Simulation summary

Task: estimate the DFT-LDA result for ordered Ag3P0.5As0.5 in P4/mmm.
Answer: calculated bandgap 0.00 eV

Q: What does HSE03 give for AgBiO12Ta4 in P-1?
A: The calculated bandgap is 3.67 eV.

Task: estimate the r2SCAN meta-GGA result for GeHf2O8Sn in Immm (+1% equibiaxial strain in (100), other strain components zero).
Answer: calculated bandgap 2.58 eV

Q: What does r2SCAN+D3(BJ)-ATM give for CdO3Sn2 in C2/m (uniaxial strain ∥ [010]: +2.4%)?
A: The calculated bandgap is 1.47 eV.

Task: estimate the HSEsol result for brookite titanium(IV) oxide.
Answer: calculated bandgap 3.84 eV
When TiO2 (Pbca) is measured, the band gap is 3.1 eV (brookite).

Q: What does HSE06@PBE give for epsilon-bismuth sesquioxide ((100) plane strained biaxially by -0.5%)?
A: The calculated bandgap is 3.30 eV.
In the lab, Bi2O3 (phase not stated) shows a band gap of 2.8 eV (n-type electrode).

Task: estimate the r2SCAN meta-GGA result for TaI4 (tantalum(IV) iodide) in P4/mcc.
Answer: calculated bandgap 0.00 eV

Task: estimate the PBE0 result for Ca3O9SnTi2 in Pm (in the unit cell of Pb3Ti2SnO9).
Answer: calculated bandgap 4.80 eV